Simulation summary

1. non-crystalline Ta2O5 carrying 4.7 OH per nm² of surface, Cl atom (bonded to Mo; accepting an H bond from O; Cl-Mo 2.42 Å) of intact adsorbed MoO2Cl2, at a coverage of 0.79/nm²: PBEsol ΔSCF on r2SCAN+rVV10 geometries (remark: not checked against measurements; one small patch, and a learned potential made the glass; the surface is metastable, as it has a lower form) Cl 2p3/2 binding energy minus that of Cl bonded to Mo in gaseous MoO2Cl2 -3.71 eV
2. 4H-CSi, N–Ti defect pair (N_i–Ti_Si), 4H polytype, charge +2, spin 1/2, on the quasi-cubic site of Si, about Cs symmetry, nucleus: Ti with 5 C at 1.96 to 2.79 Å, 1 N at 2.15 Å and 2 Si at 2.64 Å, part of the defect, 2.15 Å from the atom with the most spin: r2SCAN on HSE06 geometries (remark: transition-metal guests' couplings missed their lab check; in a test radical the isotropic part was over 25% off the all-electron value) isotropic part of the ⁴⁷Ti hyperfine tensor 2.33 MHz, ⁴⁷Ti anisotropic hyperfine coupling b (A∥ = a + 2b) 0.56 MHz
3. clean anatase TiO2(101) surface, C atom (in C2H6N; bonded to 3 H and N; one of 2 alike) of the adsorbed product of the step Ta(NMe2)5 → Ta(NMe2)4* + NMe2*, at a coverage of 0.86/nm²: HSE06 ΔSCF on r2SCAN+rVV10 geometries (remark: its lab check passed, but had no case like this; the product may have lower forms) EB(C 1s) (adsorbate-free surface E_vac = 0, calibrated to one experimental line) 290.64 eV
4. bare (0001) β-Si3N4, surface N atom (bonded to 2 Si, and to C of the adsorbate; 0.3 Å below the adsorbate-free surface's top heavy atom) beside intact adsorbed hexafluorobutadiene, at a coverage of 0.67/nm²: PBEsol ΔSCF on r2SCAN+rVV10 geometries (remark: its lab check passed, but had no case like this; the surface is metastable, as it has a lower form; at best metastable, as a reacted form is lower) EB(N 1s) (adsorbate-free surface E_vac = 0, calibrated to one experimental line) 404.54 eV, binding energy offset of the nitrogen 1s photoemission peak from the substrate's own peak 1.73 eV
5. an O vacancy with added S near the interface of amorphous SiO2 on amorphous InGaZnO4, 6.4 Å into the amorphous InGaZnO4 from interface 1: DFT-r2SCAN (remark: one site in one model; a nearby site is lower; a lower state of another sort isn't counted; a lower structure may be missing; the passivant doesn't stay bonded at the defect; includes a wider rearrangement of the stack; an unsure charge correction; not checked against measurements) S binding energy with EF at the valence band edge of a-InGaZnO4 (free-atom reference, positive = bound) 7.05 eV, energy released on binding a free S atom, with the Fermi level at mid-gap of amorphous InGaZnO4 4.02 eV
6. BaSnO3 [Pm-3m], cubic perovskite structure: DFT-r2SCAN QTAIM atomic charge of Sn surrounded by 6 O 2.57 e, QTAIM atomic charge of O surrounded by 2 Sn -1.38 e, QTAIM atomic charge of Ba surrounded by 12 O 1.58 e
7. Ca-Ge co-doped wurtzite AlN with 4.17% Ca and 4.17% Ge on the cation sites, 0 GPa, Al44Ca2Ge2N48 quasirandom supercell, single configuration: HSE06 on r2SCAN+rVV10 geometries (remark: this method missed its lab check) theoretical electronic band gap (counting any defect levels) 4.8 eV
8. SiH4 adsorbed on Si-terminated CoSi2(111) precovered with 2.7 (Cp) per nm², 1.49 nm² cell: r2SCAN+rVV10//rev-vdW-DF2 (remark: the same calculation in rev-vdW-DF2 missed its lab check on clean surfaces; the search may have missed a lower arrangement of the layer; the clean surface's cell may differ in width) adsorption energy difference from the bare surface (positive if weaker) -0.04 eV
9. IrO2 [P42/mnm, tetragonal], I bound to the Ir vacancy, vacancy creation plus I insertion beside 6 O, HI dissociating to supply I and give off H2, removed Ir at the pure element's chemical potential: DFT-r2SCAN (remark: not checked against measurements) E_sol (no ZPE) 4.06 eV, zero-point-corrected energy of solution ΔE_sol 4.09 eV
10. surface reaction BH3* → BH2* + H* over Rh(111) in the presence of 1.9 adsorbed acac groups per nm², 1.57 nm² cell, acac: acetylacetonate: RPBE//rev-vdW-DF2 (remark: not checked against measurements) ΔrE for separately adsorbed species -0.10 eV
11. reaction H2* → 2 H* on Al-terminated Al3Ti(110) precovered with 21.4 H per nm², periodic surface cell of 1.4 square nanometres: r2SCAN+rVV10//rev-vdW-DF2 (remark: the same calculation in rev-vdW-DF2 missed its lab check on clean surfaces' barriers; the barrier may be too high, as the path starts above the reactants' lowest state; the layer rearranges into a higher form than its reference, and a lower one may exist; DFT didn't follow the whole path) Ea from the adsorbed reactant 1.45 eV, apparent activation energy relative to the gas-phase reactant 1.38 eV
12. cubic AsGa, S–Ga defect pair (S_As–Ga_As), charge +1, spin 1, about Cs symmetry, nucleus: Ga with 3 As at 2.44 to 2.47 Å and 1 Ga at 2.52 Å, 2.52 Å from the atom with the most spin: DFT-HSE06 (remark: the ground state is unsure; the isotropic part lacks core polarization) isotropic hf interaction constant a of ⁶⁹Ga 122 MHz, ⁶⁹Ga anisotropic hyperfine parameter b (A∥ = a + 2b) 24.9 MHz
13. cubic AsB, interstitial Cl (Cl_i), charge state +1: DFT-PBEsol (remark: from a small supercell, whose images affect the defect strongly; rough, as an atom is too loosely held to be harmonic) Cl–B stretching force constant for the nearest B atom 16.1 eV/Å², Cl–As stretching force constant for the nearest As atom 16.4 eV/Å², k_stretch(Cl–B) for the 2nd closest B atom to Cl 3.3 eV/Å², k_stretch(Cl–As) for the 2nd closest As atom to Cl 7.0 eV/Å²
14. Al(acac)(CH3)2(ads) → Al(CH3)2(ads) + acac(ads) on Ru(10-11), acac: acetylacetonate: optB88-vdW//rev-vdW-DF2 (remark: this method puts whole depositions too far uphill) ΔrE for separately adsorbed species 0.69 eV
15. Al7BN8 [Cm, monoclinic], Ag substitutional on Al (Ag_Al), ordered compound, not a random alloy, Wyckoff site 4b, 4 × N at d_avg = 1.90 Å: r2SCAN with HSE06 band edges (remark: less sure for a partly filled d or f shell; an unsure finite-size correction; may be too deep; the host's gap may be too narrow) (+3/+2) triple donor level above the valence band 0.53 eV, (+3/+2) triple donor level below the conduction band 4.56 eV
16. gaseous InCl3(NMe3), name: trichloro(trimethylamine)indium: binary-encounter-Bethe (BEB) theory on G0W0 levels//ωB97X-D3(BJ) (remark: not checked against measurements) electron energy at the ionization cross section maximum 74 eV
17. CZr [Fm-3m, cubic], vacancy-mediated migration of Au, substitutional on the Zr site, paired with V_Zr: PBEsol on r2SCAN geometries (remark: the same calculation in r2SCAN missed its lab check; an upper bound; a lower path may be missing) activation energy for diffusion with a frozen-in vacancy concentration 1.81 eV
18. reduced-density amorphous SiO2, reaction Si-O + HCl → Si-Cl + H-O of one molecule with one Si-O bond, mean value for 3 representative bonds: r2SCAN+rVV10 (remark: barely checked against measurements; the glass is a bond-switching model; probably about 0.2 eV too low, to judge by coupled cluster on molecules) ΔE‡ (relative to the separated gas molecule and glass) 1.68 eV, E_act with respect to the molecule's most favorable state next to the bond 2.03 eV
19. monoclinic HfO2 [P21/c], Zr on Hf's site next to interstitial N, charge 0, spin 1/2, about C1 symmetry, nucleus: O with 3 Hf at 2.15 to 2.24 Å and 1 Zr at 2.27 Å, 2.76 Å from the atom with the most spin: DFT-HSE06 (remark: this charge is never the stable one) smallest-magnitude principal value of the ¹⁷O hyperfine tensor -9.42 MHz, intermediate-magnitude principal value of the ¹⁷O hyperfine tensor -9.47 MHz, largest-magnitude principal value of the ¹⁷O hyperfine tensor -24.3 MHz, core-polarization contribution to the ¹⁷O isotropic hyperfine coupling constant 3.79 MHz
20. Mo [Im-3m, cubic], free-standing (111) nanofilm (thickness 1.18 nm), thickness: 13 atomic layers, top-side adsorbate: ordered H at 5.8 atoms/nm², temperature: 300 K, transport direction: [1-21]: PBEsol on rescaled r2SCAN geometries (remark: not checked against measurements) ballistic conductance per unit width at E − EF = -0.2 eV 7.24 G₀/nm, ballistic conductance per unit width at E − EF = -0.1 eV 7.05 G₀/nm, ballistic conductance per unit width at E − EF = +0.1 eV 8.35 G₀/nm, ballistic conductance per unit width at E − EF = +0.2 eV 6.85 G₀/nm
21. non-crystalline Ga-Zn oxide of metal composition Ga:Zn = 5:1, O atom (neighbours Ga at 1.85 Å (which has 4 O), Ga at 1.92 Å (5 O), Zn at 2.02 Å (4 O)), melt-quench model no. 8, without defects, 1 eV smearing, energy calibration from the experimental ZnO peak position: LAK with a full core hole on r2SCAN geometries (remark: not checked against measurements; a learned potential made the glass) cross section at the 1st of 2 maxima in the O K-edge NEXAFS spectrum 1.36 Mb, maximum cross-section σ_max of O K-edge absorption peak 2 of 2 0.75 Mb
22. monoclinic O2Zr [P21/c, monoclinic], La–Ge defect pair (La_Zr–Ge_Zr), charge 0, spin 1/2, about C1 symmetry, nucleus: O with 3 Zr at 2.13 to 2.18 Å and 1 O at 2.15 Å, with the most spin: r2SCAN on HSE06 geometries (remark: a lower, rearranged state exists; in a test radical the isotropic part was over 25% off the all-electron value) Fermi contact hyperfine coupling a_iso of ¹⁷O -92.1 MHz, electron–nuclear dipolar coupling constant T for ¹⁷O (A∥ = A_iso + 2T) -85.3 MHz
23. amorphous In-Ga-Zn oxide (In:Ga:Zn = 3:2:1), O atom (bonded to 2 In, 1 Ga and 1 Zn at 1.91 to 2.37 Å), defect-free, quenched sample 7: DFT-r2SCAN (remark: such values missed their lab check; a learned potential made the glass) C_Q(¹⁷O) -3.11 MHz, EFG tensor asymmetry 0.76
24. ferroelectric LiNbO3 [R3c, rhombohedral], Pd substitutional on Li (Pd_Li): r2SCAN with HSE06 band edges (remark: less sure for a partly filled d or f shell; the host's gap is unsure) (+3/+1) transition level above the valence band 2.61 eV, (+3/+1) transition level below the conduction band 2.42 eV, (+1/-1) transition level above the valence band 3.51 eV, (+1/-1) transition level below the conduction band 1.52 eV